Relaxed structures from a DFT study of a Si vacancy near the interface of SiO2 on Si(111)

They can include metastable forms and reference structures, such as a clean host or a free molecule. Learned potentials proposed many of the starting structures, and made any amorphous part.

A periodic cell (H6O85Si181, charge -1, net moment 1 μB), relaxed in r2SCAN:
272
Lattice="11.5491 0 0 0 13.3358 0 -0.2515 0.7446 30.4363" pbc="T T T"
Si 9.543 3.634 0.552
Si 7.623 0.21 0.652
Si 11.442 0.295 0.69
Si 1.957 3.463 0.739
Si 0.033 6.914 0.732
Si 3.755 6.942 0.736
Si 1.858 10.289 0.715
Si 5.61 10.349 0.681
Si 9.591 10.275 0.667
Si 3.784 0.402 0.782
Si 5.677 3.612 0.816
Si 7.616 6.867 0.842
Si 7.593 9.183 1.344
Si 7.65 2.475 1.394
Si 11.459 2.519 1.436
Si 1.852 12.534 1.434
Si 1.898 5.73 1.487
Si 9.611 5.819 1.476
Si 3.76 9.166 1.514
Si 11.496 9.153 1.485
Si 5.68 12.538 1.503
Si 9.55 12.485 1.488
Si 5.662 5.83 1.584
Si 3.822 2.514 1.752
Si 7.654 2.49 3.791
Si 11.477 2.507 3.815
Si 9.594 5.819 3.835
Si 7.627 9.179 3.751
Si 11.488 9.161 3.839
Si 1.855 12.515 3.811
Si 9.557 12.502 3.845
Si 1.883 5.79 3.852
Si 5.695 5.839 3.917
Si 3.79 9.17 3.86
Si 5.702 12.519 3.859
Si 3.8 2.505 4.044
Si 9.561 1.394 4.631
Si 7.652 4.716 4.609
Si 11.496 4.706 4.642
Si 1.866 8.035 4.607
Si 5.726 8.077 4.638
Si 9.544 8.06 4.593
Si 3.771 11.403 4.63
Si 7.628 11.384 4.612
Si 11.486 11.391 4.619
Si 1.832 1.379 4.663
Si 5.751 1.385 4.684
Si 3.789 4.737 4.735
Si 1.844 1.377 7.023
Si 5.74 1.385 7.032
Si 9.565 1.408 7.002
Si -0.046 4.714 6.987
Si 7.658 4.732 6.975
Si 1.882 8.048 6.96
Si 5.738 8.075 6.998
Si 9.563 8.06 6.966
Si 3.785 11.399 6.991
Si 7.643 11.388 6.979
Si 11.484 11.393 6.979
Si 3.799 4.734 7.063
Si -0.046 6.943 7.728
Si 3.788 0.28 7.8
Si 7.656 0.27 7.798
Si 11.465 0.269 7.806
Si 1.864 3.605 7.798
Si 5.744 3.618 7.787
Si 9.57 3.639 7.797
Si 3.807 6.965 7.79
Si 7.651 6.951 7.794
Si 1.856 10.269 7.751
Si 5.714 10.296 7.783
Si 9.563 10.278 7.777
Si 1.876 3.611 10.145
Si 5.762 3.625 10.136
Si -0.017 6.945 10.071
Si 3.824 6.951 10.14
Si 1.861 10.261 10.103
Si 5.73 10.292 10.143
Si 9.575 10.272 10.145
Si 3.789 0.279 10.172
Si 7.655 0.281 10.154
Si 11.46 0.269 10.167
Si 9.585 3.681 10.162
Si 7.678 6.962 10.167
Si -0.072 2.515 10.912
Si 3.824 2.529 10.905
Si 7.688 2.516 10.925
Si 1.899 5.835 10.918
Si 5.742 5.836 10.944
Si -0.052 9.133 10.913
Si 3.792 9.178 10.898
Si 1.842 12.468 10.904
Si 9.634 5.925 10.99
Si 7.651 9.186 10.962
Si 5.727 12.508 10.95
Si 9.538 12.485 10.98
Si 11.279 8.786 13.238
Si 3.753 9.176 13.238
Si 1.746 12.365 13.249
Si 3.819 2.516 13.251
Si -0.088 2.555 13.255
Si 7.738 2.621 13.273
Si 1.96 5.807 13.286
Si 5.762 5.824 13.31
Si 7.638 9.177 13.32
Si 5.717 12.523 13.313
Si 9.817 6.334 13.355
Si 9.495 12.476 13.355
Si 1.852 1.345 13.844
Si 5.781 1.47 14.014
Si -0.021 4.807 14.046
Si 7.861 4.947 13.975
Si 1.846 8.022 14.035
Si 5.696 8.074 13.986
Si 11.317 11.152 14.047
Si 3.758 11.389 14.031
Si 9.588 1.406 14.13
Si 3.836 4.708 14.194
Si 7.577 11.354 14.213
Si 1.907 1.334 16.123
Si 7.716 4.728 16.282
Si 5.692 8.025 16.304
Si 5.72 1.42 16.351
Si -0.008 4.739 16.395
Si 9.359 7.878 16.37
Si 1.832 8.018 16.398
Si 3.717 11.343 16.378
Si 11.319 11.297 16.406
Si 9.599 1.41 16.526
Si 3.777 4.724 16.641
Si 7.536 11.31 16.631
Si 0.048 13.58 17.046
Si 3.795 13.59 17.014
Si 5.822 3.646 17.142
Si -0.137 6.968 17.148
Si 1.739 10.259 17.083
Si 1.807 3.442 17.151
Si 9.621 3.692 17.245
Si 7.598 13.63 17.171
Si 7.458 6.829 17.274
Si 3.819 7.051 17.307
Si 5.529 10.146 17.287
Si 9.452 10.058 17.283
H 3.763 13.652 18.494
O 0.534 13.74 18.635
O 1.519 2.958 18.726
O 1.645 10.303 18.722
O 7.39 0.521 18.8
O 6.165 3.843 18.759
O 6.826 6.471 18.798
O 9.748 3.902 18.894
O 4.08 7.436 18.923
O 5.207 9.848 18.909
O 9.546 9.905 18.948
Si 1.177 1.594 19.531
Si 0.118 6.848 19.47
Si 6.542 5.132 19.677
H 1.161 5.86 19.845
Si 4.5 8.717 19.861
O 10.219 6.291 20.052
O 0.564 8.297 20.12
Si 1.588 9.562 20.146
O 7.951 11.639 20.059
Si 8.005 13.245 20.143
Si 9.517 4.826 20.215
O 2.514 1.058 20.271
Si 8.886 10.35 20.349
O 9.52 13.752 20.329
O 7.921 4.867 20.485
O 3.11 9.188 20.548
O 0.102 1.884 20.701
O 5.276 5.277 20.698
O 7.967 9.218 21.044
O 5.498 8.474 21.145
O 1.09 10.66 21.219
Si 10.607 0.882 21.42
O 10.019 10.72 21.427
O 7.189 13.747 21.414
O 4.759 1.385 21.532
O 10.165 4.183 21.536
Si 3.158 1.452 21.686
Si 6.69 9.147 22.034
Si -0.151 11.288 22.014
O -0.182 12.902 21.963
O 2.709 2.952 22.121
Si 5.159 5.472 22.296
Si 6.019 0.863 22.384
O 9.961 1.779 22.616
O 1.371 6.847 22.585
O 6.301 10.622 22.592
O 6.61 6.064 22.675
O 3.917 6.422 22.759
O 2.653 13.766 22.85
Si 10.42 3.327 22.863
H 0.588 7.269 22.944
O 5.076 4.09 23.137
O 0.41 3.332 23.269
O 5.55 12.979 23.309
O 6.601 2.001 23.358
O 7.077 8.391 23.439
Si 1.98 3.368 23.515
Si 2.525 6.342 23.603
O -0.02 10.83 23.55
Si 6.031 11.56 23.874
Si 7.004 6.878 23.997
O 9.693 4.005 24.126
O 2.387 4.807 24.057
Si 5.991 3.245 24.161
Si 2.286 0.705 24.411
O 8.407 6.32 24.616
O 2.39 2.295 24.657
O 0.761 13.616 24.684
O 7.221 4.042 24.809
O 4.819 11.029 24.799
O 7.328 11.754 24.844
O 2.291 10.876 24.93
H 9.866 13.094 24.863
O 2.372 7.143 25.015
Si 0.708 10.582 24.955
Si 8.638 4.758 25.056
O 5.783 6.609 25.054
O 0.576 9.021 25.302
O 5.059 2.786 25.397
O 3.315 13.235 25.362
Si 3.543 11.646 25.576
Si 11.111 13.069 25.625
O 0.012 11.556 26.045
Si 1.473 7.938 26.095
Si 7.533 11.985 26.436
O 9.088 4.668 26.61
Si 5.732 6.26 26.639
O 7.504 13.553 26.827
Si 5.097 3.236 26.948
O 8.937 11.311 26.89
O 10.94 13.976 26.942
O 5.8 4.697 27.032
O 0.347 7.133 26.966
O 7.043 7.025 27.155
O 2.48 8.597 27.183
O 6.36 11.258 27.248
O 3.752 11.419 27.169
O 4.366 6.793 27.284
O 3.629 3.316 27.59
O 5.916 2.13 27.784
O 8.484 2.421 27.791
O 10.933 3.164 27.796
O 10.63 9.383 27.788
O 1.559 1.771 27.918
Si 9.418 3.722 27.884
Si 7.311 1.35 27.966
Si -0.041 1.666 28.037
Si 3.764 8.083 28.026
O 4.904 9.222 28.04
Si 5.018 10.831 27.997
O 9.471 7.059 28.098
Si 10.91 7.796 28.077
Si 9.309 10.285 28.083
O 8.068 9.247 28.243
Si 7.97 7.634 28.292
Si 2.683 2.634 28.695
O 9.217 4.445 29.325
O 7.358 14.051 29.448
O 11.073 1.089 29.482
O 0.022 7.629 29.533
O 3.368 7.688 29.529
O 9.472 11.121 29.453
O 5.073 11.371 29.509
O 3.511 1.578 29.615
O 1.98 3.815 29.578
O 7.271 7.231 29.674
H 1.624 10.99 29.658
H 5.26 4.379 29.771

A periodic cell (H6O85Si181, charge -1, net moment 1 μB), relaxed in r2SCAN:
272
Lattice="11.5491 0 0 0 13.3358 0 -0.2515 0.7446 30.4363" pbc="T T T"
Si 7.57 0.182 0.64
Si 9.514 3.607 0.556
Si 11.404 0.263 0.695
Si 1.927 3.431 0.734
Si 0.002 6.876 0.722
Si 3.723 6.918 0.731
Si 1.818 10.25 0.737
Si 9.555 10.235 0.679
Si 5.569 10.302 0.717
Si 3.748 0.367 0.776
Si 5.638 3.576 0.812
Si 7.593 6.827 0.836
Si 7.614 2.442 1.389
Si 11.427 2.49 1.442
Si 7.558 9.136 1.361
Si 1.814 12.5 1.439
Si 1.865 5.699 1.486
Si 9.582 5.785 1.489
Si 11.455 9.108 1.5
Si 5.637 12.499 1.511
Si 9.502 12.452 1.473
Si 5.628 5.797 1.57
Si 3.708 9.124 1.559
Si 3.785 2.477 1.752
Si 7.606 2.448 3.786
Si 11.432 2.477 3.829
Si 9.547 5.78 3.848
Si 7.574 9.124 3.771
Si 1.807 12.475 3.819
Si 9.506 12.459 3.833
Si 1.826 5.753 3.859
Si 5.642 5.798 3.908
Si 3.711 9.112 3.914
Si 11.427 9.113 3.857
Si 5.648 12.469 3.868
Si 3.751 2.465 4.044
Si 9.514 1.349 4.622
Si 7.598 4.674 4.603
Si 9.492 8.01 4.629
Si 7.581 11.334 4.608
Si 11.433 11.35 4.621
Si 1.783 1.341 4.67
Si 5.701 1.341 4.678
Si 3.734 4.698 4.732
Si 11.445 4.678 4.675
Si 1.772 7.976 4.678
Si 5.665 8.028 4.658
Si 3.715 11.355 4.653
Si 1.791 1.341 7.03
Si 5.685 1.335 7.022
Si 9.511 1.35 6.991
Si 7.592 4.683 6.967
Si 11.43 4.684 7.033
Si 5.659 8.019 7.02
Si 9.493 8.002 7.013
Si 3.723 11.343 7.016
Si 7.592 11.327 6.972
Si 11.429 11.351 6.985
Si 3.728 4.694 7.06
Si 1.739 7.975 7.057
Si 3.736 0.236 7.799
Si 7.602 0.206 7.77
Si 11.415 0.229 7.81
Si 1.8 3.569 7.814
Si 5.675 3.571 7.768
Si 9.499 3.577 7.782
Si 3.708 6.923 7.797
Si 7.576 6.891 7.813
Si 1.784 10.219 7.783
Si 5.665 10.243 7.792
Si 9.514 10.231 7.792
Si 11.35 6.863 7.939
Si 5.687 3.576 10.109
Si 9.479 3.573 10.138
Si 3.666 6.921 10.135
Si 1.772 10.206 10.138
Si 7.593 13.518 10.116
Si 1.801 3.581 10.162
Si 7.553 6.877 10.188
Si 5.68 10.231 10.152
Si 9.526 10.23 10.162
Si 3.741 13.572 10.166
Si 11.417 13.578 10.173
Si 11.263 6.81 10.386
Si 7.596 2.397 10.858
Si 3.76 2.495 10.895
Si 11.409 2.483 10.928
Si 5.581 5.803 10.891
Si 3.728 9.145 10.895
Si 1.797 12.437 10.906
Si 5.674 12.448 10.94
Si 1.772 5.796 10.978
Si 7.61 9.121 10.954
Si 11.41 9.089 11.012
Si 9.502 12.451 10.978
Si 9.249 5.637 11.289
Si 7.702 2.547 13.187
Si 3.83 2.563 13.241
Si 5.757 5.819 13.227
Si 3.792 9.193 13.233
Si 1.836 12.489 13.25
Si -0.083 2.627 13.272
Si 1.896 5.824 13.329
Si 7.745 9.116 13.317
Si 5.749 12.508 13.301
Si -0.104 9.131 13.38
Si 9.524 12.517 13.352
Si 7.94 4.898 13.526
Si 1.875 1.435 13.841
Si 5.738 8.072 13.92
Si 5.767 1.45 13.986
Si 11.413 4.898 14.023
Si 3.793 11.409 14.033
Si 9.593 1.443 14.097
Si 9.604 7.841 14.123
Si 1.906 8.066 14.061
Si -0.099 11.391 14.083
Si 3.838 4.755 14.175
Si 7.631 11.342 14.185
Si 7.875 4.804 15.971
Si 1.968 1.398 16.122
Si 5.748 8.088 16.236
Si 5.79 1.473 16.32
Si 0.084 4.769 16.349
Si 1.943 8.088 16.418
Si -0.131 11.412 16.437
Si 3.792 11.407 16.385
Si 9.642 1.476 16.494
Si 9.566 8.005 16.494
Si 3.86 4.773 16.607
Si 7.604 11.368 16.607
Si 5.959 3.74 16.982
Si 3.86 13.664 17.013
Si 7.549 6.862 17.073
Si 1.819 10.332 17.109
Si 0.103 13.676 17.057
Si 1.893 3.496 17.163
Si 9.69 3.77 17.17
Si 0.027 6.973 17.184
Si 7.661 13.689 17.164
Si 3.92 7.09 17.292
Si 5.611 10.197 17.265
Si 9.547 10.198 17.313
H 3.821 13.721 18.494
O 0.562 0.497 18.649
O 6.368 3.955 18.587
O 7.02 6.526 18.632
O 1.611 3.02 18.748
O 1.693 10.371 18.747
O 7.458 0.557 18.797
O 9.753 3.997 18.823
O 4.198 7.463 18.909
O 5.305 9.878 18.885
O 9.593 9.964 18.967
Si 1.237 1.661 19.548
Si 0.245 6.872 19.502
Si 6.67 5.225 19.556
Si 4.593 8.753 19.84
H 1.296 5.898 19.881
O 10.342 6.32 20.069
O 0.663 8.333 20.138
O 8.013 11.691 20.086
Si 9.585 4.878 20.181
Si 1.674 9.61 20.16
Si 8.059 13.299 20.155
O 2.553 1.077 20.289
O 7.995 4.99 20.45
Si 8.946 10.405 20.375
O 9.567 13.821 20.365
O 3.204 9.231 20.521
O 5.395 5.365 20.576
O 0.164 1.951 20.721
O 5.583 8.496 21.124
O 8.04 9.271 21.086
O 1.182 10.685 21.258
Si 10.682 0.931 21.436
O 10.101 10.769 21.425
O 7.216 13.788 21.412
O 10.177 4.17 21.493
O 4.782 1.387 21.561
Si 3.183 1.452 21.716
O -0.096 12.943 21.943
Si 6.742 9.177 22.049
Si -0.071 11.33 22.022
O 2.729 2.947 22.156
Si 5.233 5.508 22.186
Si 6.053 0.875 22.402
O 6.654 6.116 22.644
O 1.411 6.747 22.558
O 6.315 10.642 22.599
O 10.073 1.811 22.663
O 3.965 6.421 22.676
Si 10.463 3.386 22.858
H 0.613 7.131 22.926
O 2.67 13.766 22.875
O 5.165 4.097 22.98
O 0.448 3.516 23.273
O 5.593 12.992 23.329
O 6.633 2.008 23.382
Si 2.012 3.399 23.542
O 7.096 8.421 23.462
Si 2.601 6.324 23.575
O 0.018 10.876 23.56
Si 6.048 11.566 23.892
Si 7.009 6.898 23.996
Si 5.995 3.288 24.102
O 9.684 4.049 24.096
O 2.54 4.801 24.091
Si 2.271 0.703 24.429
O 8.406 6.344 24.633
O 2.328 2.294 24.68
O 0.752 13.591 24.691
O 7.209 4.077 24.791
O 4.827 11.05 24.812
O 7.341 11.725 24.869
H 9.86 13.055 24.863
O 5.774 6.607 25.035
O 2.402 7.165 24.964
Si 0.724 10.584 24.968
O 2.306 10.876 24.959
Si 8.633 4.776 25.051
O 4.991 2.88 25.303
O 0.584 9.016 25.278
O 3.308 13.248 25.386
Si 3.552 11.659 25.597
Si 11.101 13.046 25.634
Si 1.489 7.932 26.062
O 0.017 11.54 26.066
Si 7.548 11.969 26.459
O 9.077 4.645 26.602
Si 5.717 6.247 26.622
O 7.545 13.541 26.826
Si 5.055 3.234 26.883
O 0.366 7.121 26.938
O 8.949 11.286 26.903
O 10.913 13.962 26.941
O 5.773 4.683 27.017
O 7.033 6.994 27.147
O 2.485 8.592 27.159
O 3.766 11.428 27.188
O 4.353 6.779 27.276
O 6.372 11.274 27.297
O 3.601 3.285 27.563
O 5.881 2.087 27.654
O 8.439 2.429 27.829
O 10.904 3.142 27.803
O 10.638 9.356 27.788
Si 7.275 1.341 27.943
O 1.533 1.748 27.921
Si 9.394 3.714 27.891
Si -0.067 1.646 28.043
Si 3.763 8.077 28.013
O 4.914 9.205 28.003
Si 5.021 10.815 28.014
O 9.475 7.031 28.051
Si 10.917 7.765 28.054
Si 9.312 10.248 28.088
O 8.069 9.21 28.224
Si 7.974 7.598 28.275
Si 2.666 2.61 28.686
O 9.205 4.449 29.328
O 7.257 14.053 29.432
O 11.046 1.065 29.485
O 0.001 7.582 29.523
O 3.358 7.706 29.52
O 9.455 11.071 29.467
O 5.036 11.304 29.542
O 3.495 1.555 29.608
O 1.966 3.793 29.571
O 7.288 7.194 29.665
H 1.591 10.936 29.681
H 5.22 4.332 29.766

A periodic cell (H6O85Si181), relaxed in r2SCAN:
272
Lattice="11.5491 0 0 0 13.3358 0 -0.2515 0.7446 30.4363" pbc="T T T"
Si 9.562 3.615 0.558
Si 7.639 0.187 0.656
Si 11.461 0.266 0.687
Si 1.976 3.437 0.749
Si 0.048 6.887 0.725
Si 3.781 6.925 0.74
Si 1.885 10.249 0.743
Si 5.62 10.324 0.684
Si 9.605 10.251 0.669
Si 3.802 0.372 0.786
Si 5.697 3.586 0.824
Si 7.634 6.844 0.848
Si 7.671 2.45 1.4
Si 11.477 2.49 1.438
Si 7.609 9.158 1.352
Si 1.872 12.5 1.438
Si 1.92 5.708 1.478
Si 9.629 5.795 1.484
Si 11.51 9.119 1.489
Si 5.698 12.508 1.511
Si 9.567 12.457 1.485
Si 5.684 5.804 1.589
Si 3.789 9.133 1.554
Si 3.843 2.484 1.757
Si 7.678 2.452 3.797
Si 11.502 2.467 3.818
Si 1.911 5.753 3.846
Si 9.619 5.781 3.842
Si 7.654 9.139 3.764
Si 11.509 9.11 3.845
Si 1.879 12.467 3.816
Si 9.579 12.457 3.841
Si 5.725 5.8 3.923
Si 3.828 9.119 3.906
Si 5.722 12.474 3.87
Si 3.825 2.463 4.047
Si 9.586 1.346 4.622
Si -0.022 4.671 4.641
Si 7.679 4.678 4.619
Si 1.886 7.988 4.627
Si 9.566 8.013 4.615
Si 7.651 11.343 4.623
Si 11.505 11.339 4.612
Si 1.857 1.334 4.66
Si 5.776 1.344 4.687
Si 3.816 4.697 4.731
Si 5.777 8.024 4.682
Si 3.793 11.355 4.653
Si 1.872 1.321 7.017
Si 5.765 1.338 7.034
Si 9.593 1.342 6.987
Si -0.011 4.67 6.988
Si 7.695 4.681 6.988
Si 1.904 7.99 6.986
Si 9.591 8.001 6.998
Si -0.047 11.326 6.969
Si 3.804 11.337 7.017
Si 7.665 11.342 6.993
Si 3.832 4.688 7.058
Si 5.813 8.003 7.058
Si -0.057 0.198 7.778
Si 3.816 0.227 7.801
Si 7.68 0.227 7.804
Si 1.9 3.553 7.784
Si 5.774 3.572 7.787
Si 9.611 3.571 7.761
Si -0.027 6.887 7.776
Si 3.85 6.918 7.785
Si 1.862 10.209 7.771
Si 5.744 10.237 7.803
Si 9.581 10.224 7.791
Si 7.736 6.859 7.91
Si 1.907 3.554 10.126
Si 5.791 3.579 10.133
Si 9.645 3.563 10.113
Si 0.016 6.866 10.142
Si 3.896 6.914 10.124
Si 1.844 10.183 10.129
Si -0.056 13.502 10.127
Si 5.752 10.226 10.161
Si 9.575 10.218 10.162
Si 3.816 13.558 10.169
Si 7.674 13.579 10.163
Si 7.83 6.81 10.351
Si -0.024 2.39 10.845
Si 3.853 2.481 10.892
Si 7.719 2.485 10.925
Si 1.978 5.794 10.877
Si 3.795 9.13 10.895
Si 1.869 12.4 10.894
Si 5.784 5.783 10.967
Si -0.086 9.067 10.977
Si 7.671 9.094 10.974
Si 9.553 12.439 10.978
Si 5.756 12.457 10.953
Si 9.854 5.644 11.202
Si -0.065 2.481 13.171
Si 3.83 2.526 13.235
Si 1.871 5.806 13.219
Si 3.676 9.195 13.23
Si 1.771 12.392 13.235
Si 7.778 2.723 13.267
Si 5.668 5.838 13.321
Si 7.561 9.147 13.329
Si 5.732 12.542 13.313
Si 11.265 8.931 13.351
Si 9.479 12.493 13.35
Si 11.343 4.782 13.639
Si 1.885 1.346 13.818
Si 5.81 1.52 14.007
Si 7.826 5.126 14.002
Si 1.791 8.016 14.043
Si 5.582 8.084 13.978
Si 3.758 11.408 14.031
Si 9.583 1.43 14.105
Si 11.345 11.26 14.073
Si 3.741 4.714 14.19
Si 9.216 7.702 14.186
Si 7.575 11.353 14.223
Si 1.893 1.343 16.093
Si 11.383 4.763 16.1
Si 5.699 1.439 16.34
Si 7.632 4.719 16.267
Si 5.634 8.052 16.297
Si 1.818 8.036 16.398
Si 3.702 11.361 16.374
Si 11.328 11.352 16.427
Si 9.583 1.432 16.498
Si 3.687 4.75 16.622
Si 9.386 7.924 16.561
Si 7.502 11.345 16.64
Si 1.686 3.484 17.019
Si 0.035 13.625 17.048
Si 3.775 13.61 17.01
Si 5.725 3.661 17.139
Si -0.108 6.895 17.118
Si 1.728 10.277 17.09
Si 9.569 3.714 17.187
Si 7.583 13.669 17.168
Si 7.374 6.812 17.253
Si 3.785 7.063 17.325
Si 5.502 10.165 17.306
Si 9.444 10.168 17.314
H 3.755 13.668 18.49
O 0.537 0.463 18.623
O 1.32 3.066 18.601
O 6.093 3.887 18.741
O 1.661 10.312 18.726
O 7.394 0.562 18.792
O 9.755 3.951 18.822
O 6.816 6.502 18.796
O 4.067 7.437 18.935
O 5.181 9.851 18.918
O 9.539 9.948 18.963
Si 1.133 1.708 19.482
Si 0.118 6.797 19.458
Si 6.51 5.153 19.673
H 1.149 5.816 19.866
Si 4.485 8.718 19.881
O 10.198 6.296 20.026
O 0.565 8.269 20.038
O 7.93 11.673 20.047
Si 1.574 9.545 20.137
Si 7.998 13.281 20.142
O 2.53 1.28 20.18
Si 9.5 4.825 20.178
O 9.519 13.772 20.323
O 7.904 4.857 20.435
Si 8.861 10.389 20.366
O 3.09 9.177 20.561
O 0.085 1.929 20.684
O 5.266 5.307 20.709
O 7.946 9.238 21.029
O 5.491 8.482 21.153
O 1.039 10.62 21.207
Si 10.616 0.9 21.409
O 7.176 13.793 21.399
O 4.75 1.433 21.511
O 10.133 4.169 21.495
O 9.98 10.762 21.452
Si 3.15 1.561 21.639
O -0.158 12.915 21.918
Si 6.684 9.159 22.043
Si -0.165 11.302 22.015
O 2.728 3.056 22.113
Si 5.16 5.494 22.313
Si 5.999 0.892 22.372
O 9.98 1.786 22.616
O 1.381 6.899 22.581
O 6.303 10.634 22.594
O 6.621 6.077 22.673
Si 10.415 3.345 22.843
O 3.92 6.449 22.766
O 2.601 13.853 22.766
H 0.589 7.293 22.953
O 0.41 3.391 23.221
O 5.078 4.115 23.154
O 5.533 12.99 23.272
O 6.586 2.015 23.358
O 7.088 8.399 23.438
Si 1.974 3.426 23.508
Si 2.527 6.387 23.611
O -0.02 10.863 23.55
Si 6.026 11.585 23.868
Si 7.011 6.886 24.003
O 9.686 4.026 24.1
O 2.368 4.858 24.08
Si 5.989 3.258 24.174
Si 2.262 0.739 24.348
O 2.37 2.326 24.626
O 8.41 6.326 24.628
O 0.743 13.638 24.639
O 7.226 4.043 24.821
O 4.815 11.053 24.789
O 7.319 11.787 24.841
O 2.289 10.882 24.934
H 9.855 13.112 24.857
O 5.784 6.617 25.049
O 2.377 7.2 25.012
Si 0.704 10.605 24.96
Si 8.644 4.762 25.061
O 0.556 9.047 25.309
O 3.301 13.257 25.279
O 5.056 2.792 25.405
Si 3.536 11.679 25.557
Si 11.108 13.098 25.607
O 0.015 11.59 26.041
Si 1.46 7.965 26.099
Si 7.536 12.002 26.437
O 9.112 4.655 26.608
Si 5.72 6.274 26.637
O 7.528 13.57 26.826
O 10.945 0.674 26.92
O 8.933 11.309 26.887
Si 5.105 3.242 26.957
O 5.789 4.712 27.032
O 0.337 7.137 26.95
O 7.028 7.036 27.158
O 2.453 8.613 27.206
O 3.757 11.484 27.155
O 4.348 6.81 27.269
O 6.36 11.293 27.258
O 3.64 3.305 27.605
O 5.942 2.147 27.788
O 8.511 2.42 27.818
O 10.959 3.171 27.823
O 10.626 9.38 27.79
O 1.576 1.754 27.922
Si 9.441 3.724 27.895
Si 7.33 1.357 27.974
Si -0.025 1.666 28.04
Si 3.759 8.103 28.018
O 4.89 9.249 27.985
Si 5.008 10.858 27.985
O 9.463 7.058 28.085
Si 10.904 7.791 28.07
Si 9.305 10.284 28.082
O 8.062 9.248 28.245
Si 7.966 7.636 28.291
Si 2.699 2.611 28.704
O 9.234 4.452 29.334
O 11.092 1.064 29.478
O 0.018 7.608 29.525
O 3.408 7.715 29.534
O 9.476 11.111 29.457
O 5.056 11.346 29.517
O 7.362 14.043 29.452
O 3.528 1.55 29.62
O 1.998 3.788 29.591
O 7.282 7.223 29.679
H 1.673 10.931 29.687
H 5.283 4.355 29.779
